Task: estimate the transition-state theory on ωB97M-V//r2SCAN+rVV10 result for H2 adsorbed on amorphous SiO2 with 4.1 OH per nm², carrying the product of O-H* + MoOCl4 → O-MoOCl3* + HCl (1.45 nm² cell) (remark: not checked against measurements; one patch of a glass that a learned potential made; the slab has a lower form).
Answer: log10(k_des/s⁻¹) for molecular desorption at 150 °C 12.0, log10(k_des/s⁻¹) for molecular desorption at 250 °C 11.9, log10(k_des/s⁻¹) for molecular desorption at 350 °C 11.8 and log10(k_des/s⁻¹) for molecular desorption at 450 °C 11.7

Q: What does r2SCAN+rVV10 give for a free-standing (11-20) film of 5 cation layers cut from wurtzite (P63mc) ZnO (bare) (remark: not checked against measurements; the k-mesh can miss a band edge)?
A: The Eea relative to the bulk conduction-band edge (mean of both sides) is 5.12 eV.

Task: estimate the ωB97X-D3(BJ) result for TS(SiCl(CH3)3 + Si2H6 → CH3Si(CH3)2SiH3 + SiH3Cl, gas-phase silylation) (on the S = 0 spin surface).
Answer: Si···Cl separation in the nascent bond 2.43 angstrom and Mayer bond order of the developing silicon–chlorine bond 0.53

Q: What does LDA give for ZrO2 in the tetragonal P42/nmc phase with 18.8% titanium substitution on the cation sublattice (zero stress, one Zr26Ti6O64 special quasirandom structure (SQS)) (remark: the same calculation in r2SCAN+rVV10 missed its lab check)?
A: The direction-averaged clamped-strain static permittivity is 44.7, the smallest eigenvalue of the static εr tensor at zero strain change is 21.7, the middle eigenvalue of the static dielectric tensor at fixed strain is 50.1 and the largest principal static dielectric constant at fixed strain is 62.4.

Q: What does r2SCAN+rVV10 give for a wurtzite-phase Al0.67Sc0.33N(0001) layer between two aluminum (111) contacts held at the same potential (8 cation planes thick, ordered alloy with zigzag chains of the rarer cation, fcc Al strained to fit the film, abrupt single-domain model, with 1/3 F added for each outermost cation at its top interface, polarized away from the top interface) (remark: not checked against measurements; an electrode reconstructed; an electrode reconstructed in the reference capacitor)?
A: The top-interface CBO shift from the stoichiometric-interface value is 0.73 eV.

Task: estimate the LAK on r2SCAN geometries result for an In atom (bonded to 5 O; 3.09 Å from the defect) at an O vacancy (charge 0; the missing O was bonded to 2 In and 1 Ga; nearest metals In at 1.9 Å, In at 1.9 Å, Ga at 3.0 Å, In at 3.1 Å and Ga at 3.5 Å) in amorphous InGaZnO4 (remark: such values missed their lab check, which had only other elements; a learned potential made the glass).
Answer: ¹¹⁵In quadrupolar coupling constant C_Q 274 MHz

Task: estimate the transition-state theory on RPBE//r2SCAN+rVV10 result for the reaction SiCl2(g) + Cl* → SiCl3* (insertion in a surface bond) at a surface Si atom on Cl-passivated Si(110) (cell cross-section 1.25 nm² parallel to the surface) (remark: not checked against measurements; includes the strain of a crowded layer).
Answer: base-10 logarithm of the per-site rate (s⁻¹, per free site) of barrier crossing from the gas at 1 Torr and 400 °C -14.1, base-10 logarithm of the per-site rate (s⁻¹, per free site) of barrier crossing from the gas at 1 Torr and 600 °C -10.6, base-10 logarithm of the per-site rate (s⁻¹, per free site) of barrier crossing from the gas at 1 Torr and 800 °C -8.4 and base-10 logarithm of the per-site rate (s⁻¹, per free site) of barrier crossing from the gas at 1 Torr and 1000 °C -6.8

Q: What does LDA give for wz-Zn0.67Mg0.33O with Hf and compensating vacancies on 2.08% and 2.08% of the cation lattice sites, respectively (zero stress, one Zn30Mg16HfO48 special quasirandom structure (SQS)) (remark: the same calculation in r2SCAN+rVV10 missed its lab check)?
A: The ordinary component of the high-frequency dielectric tensor, E ⊥ c is 3.97 and the ion-clamped dielectric constant parallel to c is 4.07.

Task: estimate the HSE06 result for interstitial silver in m-HfO2 (chemical potentials referenced to the elemental phases) (remark: a lower state may be missing; not checked against measurements).
Answer: defect formation energy at mid-gap 4.62 eV, preferred defect charge q with the electron chemical potential at mid-gap 1 e, energy of formation for net charge +3 with the electron chemical potential at the VBM -0.75 eV, energy of formation for net charge +2 with the electron chemical potential at the VBM 0.24 eV, energy of formation for net charge +1 with the electron chemical potential at the VBM 1.78 eV and energy of formation for net charge -1 with the electron chemical potential at the VBM 11.37 eV

Q: What does LAK on r2SCAN geometries give for an H atom (neighbours Zn at 1.60 Å (which has 3 O), Zn at 1.69 Å (4 O); nearest O at 2.27 and 2.57 Å) at an O vacancy holding one H (charge 0; as H on metal; the missing O was bonded to 2 In and 2 Zn; nearest metals In at 1.8 Å, In at 2.0 Å, In at 2.5 Å, Zn at 2.5 Å and Zn at 2.8 Å) in amorphous In-Ga-Zn oxide (In:Ga:Zn = 5:1:6) (remark: not checked against measurements; a learned potential made the glass; it may ionize in a larger cell; this form is never the stable one in HSE06)?
A: The ¹H isotropic hyperfine parameter a is 62.7 MHz, the weakest principal hyperfine coupling to the hydrogen-1 nucleus is 61.1 MHz, the principal ¹H hyperfine coupling constant of intermediate magnitude is 61.3 MHz and the principal ¹H hyperfine coupling constant of greatest magnitude is 65.7 MHz.

Q: What does r2SCAN+rVV10//rev-vdW-DF2 give for the reaction Nb(Cp)* → Nb* + (Cp)* on Si-terminated NbSi2(10-12) (remark: this method puts whole depositions too far uphill; the surface itself rearranges)?
A: The ΔrE for separately adsorbed species is 1.96 eV.

Task: estimate the LAK on r2SCAN geometries result for a Ga atom (bonded to 4 O; 2.82 Å from the defect) at interstitial H (charge -1; as H on metal; nearest metals Zn at 1.7 Å, In at 1.8 Å, Ga at 2.8 Å, In at 3.2 Å and Zn at 3.2 Å) in amorphous phase of In-Ga-Zn-O with 1:3:2 cation stoichiometry (remark: such values missed their lab check; a learned potential made the glass; the structure isn't a minimum in HSE06; usually not the lowest form at this charge; the sign means little, as η is near 1).
Answer: nuclear quadrupole coupling constant C_Q of ⁷¹Ga -10.1 MHz